rev-vdW-DF2 gives C substituting for one Si atom at a depth of 3.0 Å in Co/Si-terminated CoSi(100) (structural relaxation displaces carbon from the site) (remark: this method missed its lab check on pure metals; the clean slab may be magnetic) an E_sub (C from CH4(g) − 2 H2(g), Si to Si(s)) of 4.66 eV.

RPBE on r²SCAN geometries predicts that Ta-site Al in amorphous Ta50C25N25 (average over sites) (remark: not checked against measurements; a learned potential made the glass) has a substitutional defect formation energy (bulk Al and bulk Ta reservoirs) of 1.01 eV.

r²SCAN+rVV10 on rescaled rev-vdW-DF2 geometries gives Cu(110) with one top-layer Cu atom replaced by S (remark: the same calculation in rev-vdW-DF2 missed its lab check on pure metals; metastable, as the impurity lies lower away from the site) a ΔE for host + H2S(g) → host with S replacing one Cu + H2(g) + Cu(s) of -1.33 eV and an E_seg (vs. equivalent site 3.7 Å deep, negative when this site is preferred) of -2.10 eV.

RPBE on rescaled rev-vdW-DF2 geometries gives one Ag solute atom at a top-plane substitutional site of the Ir(211) stepped surface (remark: the same calculation in rev-vdW-DF2 missed its lab check on pure metals) an energy to replace one iridium atom with silver using the elemental solids as reservoirs of -0.39 eV and an E_seg (vs. equivalent site 4.6 Å deep, negative when this site is preferred) of -2.03 eV.

RPBE on rescaled rev-vdW-DF2 geometries gives Si substituting for one Co atom 4.0 Å beneath the (0001) surface of ferromagnetic Co (remark: the same calculation in rev-vdW-DF2 missed its lab check on pure metals) a reaction energy for substituting Si for Co, consuming solid Si and forming ferromagnetic solid Co of -0.84 eV.

r²SCAN+rVV10 on rescaled rev-vdW-DF2 geometries gives the Mo_Nb defect 1.2 Å beneath the Si-terminated (10-12) surface of NbSi2 (remark: the same calculation in rev-vdW-DF2 missed its lab check on pure metals) an energy to replace one niobium atom with molybdenum using the elemental solids as reservoirs of 0.36 eV and an E_seg (vs. equivalent site 4.1 Å deep, negative when this site is preferred) of 0.00 eV.

rev-vdW-DF2 predicts that Pt in place of one Si atom 4.4 Å below the Si-terminated C54-TiSi2(111) surface (axes a < b < c) (remark: this method missed its lab check on pure metals; the clean surface is partly reconstructed) has an energy to replace one silicon atom with platinum using the elemental solids as reservoirs of 0.32 eV.

RPBE on rescaled rev-vdW-DF2 geometries gives I in place of one Ru atom in the top plane of the stepped Ru(10-15) surface (I relaxes off the site) (remark: the same calculation in rev-vdW-DF2 missed its lab check on pure metals) a reaction energy for substituting I for Ru, consuming HI(g) and yielding ½ H2(g) and Ru(s) of -1.43 eV and an E_seg (vs. equivalent site 3.9 Å deep, negative when this site is preferred) of -5.53 eV.